Simulation summary

r2SCAN meta-GGA predicts that tetragonal Mn3Fe(111) surface (#123) has a work function Φ of 4.64 eV.
r2SCAN meta-GGA gives the (010) surface of MnRu3 (Pmmn) a work function Φ of 4.79 eV.
r2SCAN meta-GGA gives tetragonal YFe2B2(001) surface (#139) a work function Φ of 2.49 eV.
r2SCAN+rVV10 gives tetragonal Sc4As3(112) surface (#139) a work function Φ of 3.77 eV.
r2SCAN meta-GGA gives hexagonal Ni2VGe(21-30) surface (#194) a work function Φ of 4.59 eV.
r2SCAN+rVV10 predicts that trigonal V2MnCo3(10-12) surface (#164) has a work function Φ of 4.68 eV.
r2SCAN meta-GGA predicts that orthorhombic Ti3BeO(010) surface (#63) has a work function Φ of 3.79 eV.
r2SCAN meta-GGA predicts that tetragonal U4Co3Ni(111) surface (#115) has a work function Φ of 3.48 eV.
r2SCAN meta-GGA predicts that the (110) surface of NiRhAl2 (P4/mmm) (no spin) has a work function Φ of 4.83 eV.
r2SCAN meta-GGA predicts that CrB-type YCo(010) surface (#63) has a work function Φ of 3.08 eV.
r2SCAN meta-GGA predicts that the (10-11) surface of Li2Co (R-3m) has a work function Φ of 3.05 eV.
r2SCAN meta-GGA gives monoclinic MoMn4C2(11-1) surface (#15) a work function Φ of 4.13 eV.
DFT (PBEsol) predicts that tetragonal Ta2CoB2(301) surface (#127) has a work function Φ of 4.42 eV.
r2SCAN+rVV10 gives the (01-15) surface of Cr3TeSe2 (R-3m) a work function Φ of 4.12 eV.
DFT (PBEsol) predicts that cubic HfSb(201) surface (#198) has a work function Φ of 4.06 eV.
r2SCAN meta-GGA gives the (110) surface of ZrNi4Ag (F-43m) (no spin) a work function Φ of 4.25 eV.
r2SCAN meta-GGA predicts that the (310) surface of Sc4TiN4 (I4/m) has a work function Φ of 2.39 eV.
r2SCAN meta-GGA predicts that hexagonal Pd7B3(21-30) surface (#186) has a work function Φ of 4.77 eV.
r2SCAN meta-GGA gives orthorhombic NdMo2O7(100) surface (#63) a work function Φ of 6.40 eV.
r2SCAN meta-GGA gives the (0001) surface of TiC8 (P6/mmm) a work function Φ of 3.46 eV.
DFT (PBEsol) gives the (201) surface of L10 NiPd (P4/mmm) a work function Φ of 4.93 eV.
r2SCAN meta-GGA gives orthorhombic SmGdCrNiSi4(010) surface (#59) a work function Φ of 3.99 eV.
r2SCAN meta-GGA gives tetragonal TiAg4(110) surface (#87) a work function Φ of 4.30 eV.
r2SCAN meta-GGA gives trigonal NaFe4N4(10-10) surface (#164) a work function Φ of 3.68 eV.